Calculated properties

formula; case; theory; remark; harmonic wavenumber [cm-1]
amorphous InGaZnO4 surface carrying 6.9 × 10¹⁴ OH/cm²; "band of the bend of OH bonded to Ga and In (the lower in wavenumber of 2 such; one mode per cell) at the reacting site before the step O-AlCl2* + H2O → O-AlCl(OH)* + HCl (earlier: AlCl3 monomer binds at O-H and loses Cl as HCl), simulation cell of 1.2 nm²"; GGA-PBEsol; "such values missed their lab check in r2SCAN+rVV10; one small patch, and a learned potential made the glass"; 852
otherwise H-covered Si(001)-2×1; "band of the symmetric Ge-Si stretch of Si bonded to two Cl and two Ge (mixed with the symmetric Si-Cl stretch of Cl bonded to Si; one mode per cell) at the reacting site after the step SiCl2(g) → SiCl2* (at the two atoms of one dimer (bare Ge and bare Ge)), 2.4 nm² cell"; r²SCAN+rVV10; "the product may have lower forms; less sure, as it couples to atoms that were held"; 304